When *CH3CHC(O)CHCHCHC → *CH2CHC(O)CHCHCHC + *H over Rh(111) is calculated with r2SCAN+rVV10//rev-vdW-DF2 (remark: the same calculation in rev-vdW-DF2 missed its lab check; the slab's lower magnetic state isn't used), the activation energy (Ea) relative to the adsorbed reactant state is 0.63 eV.
We ran optB88-vdW//rev-vdW-DF2 on *SiCl2N(CH3)2 → *N(CH3)2 + *SiCl2 on the Si-terminated (112) facet of tetragonal-phase MoSi2 (remark: the same calculation in rev-vdW-DF2 missed its lab check) and found that its activation energy (Ea) relative to the adsorbed reactant state is 0.36 eV.